First-principles data

1. triclinic YMnGeO5 (P-1), neutral Y vacancy, 32 atoms per supercell: r²SCAN net spin moment of the cell 1 μB, largest spin moment on one atom 3.026 μB